Simulation summary

compound & symmetry & system & theory & result \\
\hline
orthorhombic MgPdF4 & Cmmm & +2% biaxial strain in the (010) plane & DFT (PBE) & d_max from F to its first coordination shell 2.241 Å; εzz (z normal to the (010) plane) -1.963 % \\
tetragonal IrCuAl2 & P4/mmm & at 8 GPa & DFT (PBE) & average volume per atom 13 A^3/atom \\
VPtTe4 & P2/m & -1.2% biaxial strain in the (001) plane & MACE-MPA-0 (machine-learned potential) & average volume per atom 27 A^3/atom \\
trigonal Hf2SnSe6 & P-3m1 & - & rev-vdW-DF2 & density ρ 6.894 g/cm³; average nearest-neighbour interatomic distance 2.696 Å; a-axis length 3.774 Å; unit-cell edge length c 18.54 Å; average nearest-neighbor distance at the 6-coordinate Sn site 2.720 Å \\